Crystal	System	Method	Remark	Average Cl–Ru ICOHP of added Cl bonded to 2 Ru [eV]	Mean chlorine–ruthenium bond order (ICOBI) for added chlorine bound to 2 Ru
initially clean Ru(10-10) after adsorption of 1.1 Cl atoms per nm²	0.92 nm² cell	r2SCAN+rVV10	from a provisional projection; its electronic state is in doubt; r2SCAN+rVV10's magnetism here may be an artefact	-2.44	0.36